{"compound": "WSi2", "system": "(4 3 -1) surface, C11b structure, unreconstructed, vicinal to (110), lowest-energy edge termination in PBEsol at midway chemical potentials, whose least coordinated atom is Si with 5 neighbours, stoichiometric", "method": "RPBE on rescaled PBEsol geometries", "remark": "not checked against measurements", "E_vac − EF [eV]": 4.3}